## InAl<sub>3</sub>As<sub>4</sub> [P-43m], Fe<sub>In</sub>, an ordered alloy
DD-RSH-CAM results
remark: this method missed its lab check on levels
ZPL of the conduction-band-to-defect transition (initial charge state 0): 1.54 eV
lattice relaxation energy for electron capture by the 0 charge state: 0.14 eV
mean phonon energy E<sub>ph</sub> for capture of an electron by the 0 charge state: 39 meV
lower bound to the Huang-Rhys S factor for electron capture at a centre in charge state 0: 3.5
classical CC-diagram barrier to nonradiative electron trapping by a defect of charge 0: 3.60 eV
luminescence band maximum for radiative capture of an electron by the defect with charge 0: 1.41 eV

## clean, distorted cubic TaN(100) surface, C atom (bonded to H, O and 2 C) of intact adsorbed AlMe2(OiPr), coverage 0.65 per nm²
RPBE ΔSCF on r²SCAN+rVV10 geometries results
remark: not checked against measurements; the thin slab distorts; the surface is metastable, as it has a lower form; the slab is probably too thin, so it may be 0.4 eV off; the hole is probably overscreened in this small cell
core-level C 1s binding-energy shift (relative to C bonded to H, O and 2 C in gaseous AlMe2(OiPr), after adding the adsorbate-free surface's work function): -1.28 eV

## amorphous In-Ga-Zn oxide (In:Ga:Zn = 3:1:1), O atom (bonded to 2 In and 1 Ga; 3.91 Å from the defect) at an O vacancy with one H 3.9 Å away (charge -1; as H on metal; the missing O was bonded to 2 In and 1 Zn; the metals nearest to the vacant site are Ga at 1.1 Å, Zn at 1.8 Å, Zn at 2.0 Å, In at 3.3 Å and Zn at 3.4 Å)
LAK on r²SCAN geometries results
remark: such values missed their lab check; a learned potential made the glass; it may ionize in a larger cell; metals trap two of the electrons, and in HSE06 such forms are almost never as stable as charge +1
oxygen-17 quadrupolar coupling C_Q: 5.16 MHz

## unpassivated surface of amorphous Al<sub>2</sub>O<sub>3</sub>, etch step CHF3(g) → CF2 (near the surface, with no covalent bond to it) + F (on 1 Al) + H (on 1 O) (CHF3 breaking its C-F bond), 1.11 nm² cell
RPBE//r²SCAN+rVV10 results
remark: not checked against measurements; one patch of a glass that a learned potential made
energy of adsorption before reaction (negative = favourable): -0.11 eV
reaction energy from separated reactants to product: 0.00 eV

## a shorted capacitor of polar (Pca21) HfO2 (111) between Ru(0001) electrodes, 6 cation planes thick, hcp Ru strained to fit the film, abrupt single-domain model, polarization counted from cubic fluorite, with 1/2 O removed for each outermost cation at its top interface, polarized away from the top interface
HSE06 band edges on the r²SCAN+rVV10 line-up results
remark: this method missed its lab check
electron SBH at the interface on the tail side of the polarization vector: 2.36 eV
n-type Schottky barrier with polarisation pointing towards the interface: 2.74 eV
hole injection barrier at the electrode from which the polarization points away: 3.76 eV
hole SBH at the interface on the head side of the polarization vector: 3.37 eV

## IrO<sub>2</sub>/ZnO/IrO<sub>2</sub> stack in short circuit ((0001)-oriented wurtzite film, O-terminated (101) electrodes), 8 cation planes thick, rutile IrO2 strained to fit the film, abrupt single-domain model
LDA on r²SCAN+rVV10 geometries results
remark: the same calculation in HSE06 missed its lab check; sensitive to spin; a band edge is near the Fermi level in r2SCAN+rVV10, so carriers may spill into the film
electron SBH at the interface on the tail side of the polarization vector: 0.32 eV
n-type Schottky barrier with polarisation pointing towards the interface: -0.29 eV
hole injection barrier at the electrode from which the polarization points away: 0.44 eV
hole SBH at the interface on the head side of the polarization vector: 1.05 eV

## CH<sub>3</sub>OH* dissociation to CH<sub>3</sub>O* and H* on the Ru(0001) surface at a Cp precoverage of 1.3 nm⁻², 1.59 nm² cell
optB88-vdW//rev-vdW-DF2 results
remark: not checked against measurements
ΔE<sub>rxn</sub> (species adsorbed separately): -0.63 eV

## indium zinc oxide (amorphous, 1 In per 3 Zn), Zn atom (bonded to 4 O at 1.92 to 2.00 Å) (the higher in coupling of 2 such), defect-free, quenched sample 7
DFT (r2SCAN) results
remark: such values missed their lab check; a learned potential made the glass
⁶⁷Zn quadrupole coupling C_Q (eQV_zz/h): 16.9 MHz
quadrupolar asymmetry: 0.69

## gas-phase dissociation Nb(O)HEt2⁻ (rearranged) → NbHEt2 + O⁻
ωB97M-V//ωB97X-D3(BJ) results
remark: not checked against measurements; unsure, as CCSD(T) disagrees
D(0 K): 7.00 eV

## monoclinic HfO2 [P21/c], W on Hf's site next to a vacancy of O, charge +2, spin 1, on the O site with 3 Hf at a mean 2.08 Å, about C1 symmetry, nucleus: O with 1 W at 1.93 Å and 2 Hf at 2.12 to 2.22 Å, 1.93 Å from the atom with the most spin
hybrid DFT (HSE06) results
¹⁷O A-tensor eigenvalue of smallest magnitude: 3.86 MHz
principal component of A(¹⁷O) with the second-largest magnitude: -5.44 MHz
oxygen-17 hyperfine interaction tensor eigenvalue farthest from zero: 8.17 MHz
core spin-polarisation contribution to A<sub>iso</sub>(¹⁷O): 0.48 MHz

## Na-substituted perovskite KTaO<sub>3</sub> (1 Na on K sites per 8 formula units), stress-free, space group Pm-3m
DFT-PBEsol results
remark: not checked against measurements
lowest optical phonon frequency ω(Γ) for the 40-atom cell with no LO-TO correction: 52 cm-1
highest optic-mode wavenumber at the Brillouin-zone centre (cell of 40 atoms, LO–TO splitting omitted): 927 cm-1

## bare MgO(100) surface, Cl atom (bonded to Ta) of intact adsorbed TaCl5, coverage 0.71 per nm²
PBEsol ΔSCF on r²SCAN+rVV10 geometries results
remark: its lab check passed, but had no case like this; a bond of the surface opens
binding energy E<sub>b</sub> of the chlorine 2p3/2 level with respect to the vacuum level of the surface without adsorbates (calibrated to one measured line): 202.93 eV

## the 180° domain wall on (010) in polar orthorhombic (Pca21) ZrO2, with the tetragonal pattern reversed and the polar layers in register, which is locally Pbca, strained across the polar axis by 0% along a and -3% along b
r²SCAN+rVV10 results
remark: not checked against measurements
theoretical band gap (with the walls, on the supercell's k-mesh): 4.30 eV

## V_O defect in amorphous In-Mg oxide, In/Mg = 5/1, Fermi level at the conduction band minimum, against ½O2
HSE06 (relaxed in HSE06) results
remark: a learned potential made the glass; not checked against measurements
site-to-site standard deviation of the formation energy in charge state +2: 0.74 eV

## clean (110)-oriented GaAs surface, reaction Ga(CH3)3(g) → Ga(CH3)2* + CH3* (dissociative adsorption; Ga(CH3)2 goes to the Bi atom and CH3 to the Ga atom) at two bonded surface atoms (bare Ga and bare Bi), 1.35 nm² cell
transition-state theory on HSE06-D3(BJ)//r²SCAN+rVV10 results
remark: r2SCAN+rVV10 missed its lab check on barriers; a barrierless path may exist
common logarithm of the barrier-crossing frequency per free site, in s⁻¹, from the gas at 1 Torr and 400 °C: 3.0
common logarithm of the barrier-crossing frequency per free site, in s⁻¹, from the gas at 1 Torr and 550 °C: 2.5
common logarithm of the barrier-crossing frequency per free site, in s⁻¹, from the gas at 1 Torr and 700 °C: 2.1
log k (base 10, s⁻¹) referenced to the adsorbed state, T = 400 °C: 11.3
log k (base 10, s⁻¹) referenced to the adsorbed state, T = 550 °C: 11.6
log k (base 10, s⁻¹) referenced to the adsorbed state, T = 700 °C: 11.7

## amorphous indium zinc oxide (In:Zn = 1:2 in atomic ratio) with interstitial hydrogen, Fermi level at the conduction band minimum, against ½H2
DD-PBE0 results
remark: a learned potential made the glass; the activation energy is too high, to judge by measurements
spread (σ) between samples of the lowest formation energy plus long-range migration barrier, charge +1: 0.12 eV

## hafnon (hafnium orthosilicate), N<sub>O</sub>, net spin 1 μB at charge +4 and 2 μB at charge +3
DD-r²SCAN results
remark: it has rearranged away from the named sites; the same atoms are lower as another defect; one charge is never the lowest (negative U); the spin is unsure; such values missed their lab check
vertical emission energy for radiative electron capture at charge state +4: 4.58 eV
vertical photoionization energy for hole emission from charge state +4: 4.01 eV

## the gas-phase protolysis SiH3N(CH3)2 + CH3CH(CH3)OH → SiH2(N(CH3)2)(OCH(CH3)2) + H2
transition-state theory with Eckart tunneling on r²SCAN-D4//ωB97X-D3(BJ) results
remark: the same calculation in ωB97M-V missed its lab check on rates
log₁₀ of the rate coefficient in cm³ molecule⁻¹ s⁻¹ at 100 °C in the high-pressure limit: -29.0
log₁₀ of the rate coefficient in cm³ molecule⁻¹ s⁻¹ at 200 °C in the high-pressure limit: -26.4
log₁₀ of the rate coefficient in cm³ molecule⁻¹ s⁻¹ at 300 °C in the high-pressure limit: -24.6
log₁₀ of the rate coefficient in cm³ molecule⁻¹ s⁻¹ at 400 °C in the high-pressure limit: -23.3

## RuCl2(CO)3 adsorbed on Ru/Si-terminated CsCl-type RuSi(110) precovered with 3.1 N(CH3)2 per nm², 0.97 nm² cell
RPBE//rev-vdW-DF2 results
remark: the same calculation in rev-vdW-DF2 missed its lab check on clean surfaces; the surface itself rearranges
E<sub>ads</sub> (negative if bound): -0.20 eV
shift in adsorption energy vs. the clean surface (positive if weaker): 0.98 eV

## (100)-(2×1) Si<sub>0.5</sub>Ge<sub>0.5</sub> with one F on each dimer atom, etch step F2(g) → F (on a further Ge) + F (on the site's own Ge), with none of the surface's bonds parted, though Si-Ge is stretched to 2.9 Å (the first reaction of F2 near the Ge-Si dimer bond of (*Ge)2(*SiF)GeF), 1.22 nm² cell
RPBE//r²SCAN+rVV10 results
remark: not checked against measurements; one random arrangement of the alloy
adsorption energy of the reactant in the initial state, negative when bound: 0.20 eV

## Ni<sub>2</sub>Si (dinickel silicide) [Pnma], sulfur hopping between interstitial positions
PBEsol on rescaled r²SCAN geometries results
remark: not checked against measurements; the small cell strains the interstitial, raising its energy; the small cell strains the saddle, raising its energy; an unconverged hop may be higher
[010] migration barrier ΔE<sub>mig</sub> without zero-point vibrational energy (ZPVE): 0.17 eV
activation energy for migration parallel to [010] including r2SCAN zero-point energy: 0.16 eV

## otherwise clean GaP(001)-2×4 with mixed dimers, reaction AsH2C(CH3)3(g) + Cl* → AsHC(CH3)3* + HCl(g) (exchange with a surface group; the molecule's H atom bonds to the surface group's Cl atom, and the rest of the molecule stays on the surface) at a surface Ga atom, a neighbouring P bears H, 2.36 nm² cell
RPBE//r²SCAN+rVV10 results
remark: not checked against measurements
pre-reaction adsorption energy (negative = energetically favorable): -0.10 eV
reaction energy from separated reactants to separated products: 1.06 eV
pre-desorption reaction energy E<sub>rxn</sub> (vs. separated reactants): 0.91 eV
desorption energy of the gaseous byproduct: 0.15 eV

## C (carbon) [Fd-3m], (B<sub>C</sub>–Mg<sub>C</sub>) defect complex, charge +1, C3v symmetry
RPBE at r²SCAN's lattice results
interatomic distance d_B–C from the defect B, averaged over 3 adjacent C atoms: 1.525 Å

## amorphous 1:1:2 indium-gallium-zinc oxide, O atom (of those within 4 Å) whose 1s level changes most at an O vacancy (charge +2)
LAK with a full core hole on r²SCAN geometries results
remark: such values missed their lab check; a learned potential made the glass; some sites aren't minima in HSE06; most sites include a lasting rearrangement of the glass
mean E<sub>onset</sub> at the O K edge (3 sites bonded to 2 In + 2 Zn, threshold 0.25 Mb, broadening 1 eV, calibrated to expt. ZnO peak): 531.51 eV
photon energy at which the O K-edge absorption cross-section rises to 0.25 Mb (mean of the 3 sites where the absorber is bonded to 1 In, 1 Ga and 1 Zn, 1 eV broadening, calibrated on the experimental ZnO peak): 531.32 eV
photon energy at which the O K-edge absorption cross-section rises to 0.25 Mb (mean of the 5 sites where the absorber is bonded to 1 In, 1 Ga and 2 Zn, 1 eV broadening, calibrated on the experimental ZnO peak): 531.87 eV
centroid of the O K-edge X-ray absorption spectrum between 528 and 548 eV, broadened by 1 eV, aligned to the experimental peak of ZnO and averaged over 35 sites: 538.43 eV
min E<sub>centroid</sub> across 35 sites for O K-edge XAS (528–548 eV, 1 eV broadening, calibrated on the measured ZnO peak): 537.97 eV
centre of gravity of the oxygen K-edge X-ray absorption from 528 to 548 eV, with 1 eV broadening and the energy scale set by the measured ZnO peak, largest of 35 site values: 538.97 eV

## zinc-blende InP [F-43m], P on In's site next to P on In's site, in its lowest form at each charge
DFT (r2SCAN) results
remark: one charge would lose its carrier to a band
(0/2-) level relative to the valence band maximum: 1.04 eV
rate of change with pressure of E<sub>T</sub> − E<sub>V</sub> for the (0/-2) level: 39 meV/GPa
pressure coefficient of the depth of the (0/-2) charge transition level below the conduction band edge: 47 meV/GPa

## all-amorphous HfO<sub>2</sub>-on-InGaZn<sub>4</sub>O<sub>7</sub> stack, Hf atom (bonded to 5 O at 2.03 to 2.46 Å and 1 N at 2.08 Å; bonded to the added N; 0.3 Å into the amorphous HfO2 from the interface) at an O vacancy with added N (charge -1; 0.9 Å into the amorphous InGaZn4O7 from the interface) in a stack
HSE06 ΔSCF results
remark: atoms' shifts narrowly missed their lab check; one small model of the interface; the frozen core made Hf's shifts 21% too large in test molecules
change in the same atom's Hf 4f binding energy on introducing the defect: -0.49 eV

## wurtzite-type ZnO with calcium substituted on 25% of the cation sites, (0001) film at -2% biaxial strain, one quasi-random Zn36Ca12O48 cell, single domain
DFT (LDA) results
remark: not checked against measurements
piezoelectric modulus e<sub>33</sub>: 1.39 C m⁻²
piezoelectric modulus e<sub>31</sub>: -0.69 C m⁻²
piezoelectric modulus e<sub>15</sub>: -0.57 C m⁻²
e<sub>31</sub>,eff of a substrate-clamped thin film: -1.55 C m⁻²

## CuAl<sub>2</sub> (copper dialuminide) [I4/mcm], Mn<sub>Cu</sub>, θ phase structure, 96-site supercell
DFT (r2SCAN) results
shortest manganese-copper distance: 2.42 Å
displacement of Mn from the ideal lattice site: 0.00 Å
number of nearest neighbors of the Mn atom: 10
defect relaxation volume: 2.9 Å3
minimum eigenvalue of the force-dipole tensor: 1.9 eV
intermediate eigenvalue of the elastic dipole tensor: 1.9 eV

## As<sub>2</sub>Se<sub>3</sub> (amorphous), reaction Se-Se + HCl → Se-Cl + H-Se of one molecule with one Se-Se bond, at one 2.33 Å bond picked as typical, with the attacked Se bonded to 1 Se and 1 As, and the leaving Se to 1 Se and 1 As at an angle of 108° to the bond, with the molecule beside it, before it reacts
r²SCAN+rVV10 results
remark: a learned potential made the glass
attacked selenium to leaving selenium distance: 2.33 Å
Se–Cl distance (attacked atom to the molecule's Cl): 4.88 Å
distance between the Cl of the molecule and the transferred H: 1.32 Å
r(leaving Se···transferred H): 6.13 Å

## interstitial O in amorphous In-Ga-Zn oxide (In:Ga:Zn = 1:4:1), at a site where it rests at charge 0 as a peroxide ion, with O bonded to Ga at 1.94 Å, In at 2.22 Å, and O bonded to Ga at 1.93 Å, Ga at 2.27 Å
HISS results
remark: a learned potential made the glass; not checked against measurements, and a related check on crystals missed; a single hole may be bound too weakly; one site in one model; a lower form of another sort isn't counted
effective U parameter (correlation energy): -0.25 eV

## monoclinic HfO<sub>2</sub>(010) slab contacted on both sides by TiN(001), N atom (bonded to 5 Ti at 2.09 to 2.21 Å and 1 Hf at 2.16 Å; 3.0 Å from the defect's centre; in the electrode's outer plane) at F on N's site (in the electrode's outer plane) in a stack
DFT (r2SCAN) results
remark: one small model of the interface; the stack has a lower, rebuilt form
ground-state Bader charge of N: -1.88 e

## BMe3 adsorbed on Si(111), with one H on each top Si atom, coverage 0.87 per nm², intact
ωB97M-V//r²SCAN+rVV10 results
remark: not checked against measurements
adsorption energy E<sub>ads</sub> (negative = exothermic): -0.31 eV